gaseous Cu(acac)(PF3), name: (acetylacetonato)(trifluorophosphine)copper / G0W0@ωB97X-D3(BJ)//ωB97X-D3(BJ) (remark: not checked against measurements) / electron binding energy of occupied level 19, numbered downward from the highest with degenerate levels taken together: 16.8 eV / electron binding energy of occupied level 20, numbered downward from the highest with degenerate levels taken together: 17.4 eV / electron binding energy of occupied level 21, numbered downward from the highest with degenerate levels taken together: 17.9 eV / electron binding energy of occupied level 22, numbered downward from the highest with degenerate levels taken together: 19.1 eV / electron binding energy of occupied level 23, numbered downward from the highest with degenerate levels taken together: 19.2 eV / electron binding energy of occupied level 24, numbered downward from the highest with degenerate levels taken together: 19.9 eV
gaseous Rh(iPr-amd), name: (N,N'-diisopropylacetamidinato)rhodium / G0W0@ωB97X-D3(BJ)//ωB97X-D3(BJ) (remark: not checked against measurements; a ground state's spin is unsure; spin-contaminated) / electron binding energy of occupied level 19, numbered downward from the highest with degenerate levels taken together: 15.9 eV / electron binding energy of occupied level 20, numbered downward from the highest with degenerate levels taken together: 16.5 eV / electron binding energy of occupied level 21, numbered downward from the highest with degenerate levels taken together: 17.2 eV / electron binding energy of occupied level 22, numbered downward from the highest with degenerate levels taken together: 18.6 eV / electron binding energy of occupied level 23, numbered downward from the highest with degenerate levels taken together: 20.0 eV / electron binding energy of occupied level 24, numbered downward from the highest with degenerate levels taken together: 22.2 eV
gaseous SiH2(OSiMe3), name: dihydrido(trimethylsiloxo)silicon / G0W0@ωB97X-D3(BJ)//ωB97X-D3(BJ) (remark: not checked against measurements) / electron binding energy of occupied level 19, numbered downward from the highest with degenerate levels taken together: 30.5 eV
gaseous Nb(iPr)F4, name: tetrafluoro(isopropyl)niobium / G0W0@ωB97X-D3(BJ)//ωB97X-D3(BJ) (remark: not checked against measurements) / electron binding energy of occupied level 19, numbered downward from the highest with degenerate levels taken together: 35.4 eV / electron binding energy of occupied level 20, numbered downward from the highest with degenerate levels taken together: 36.2 eV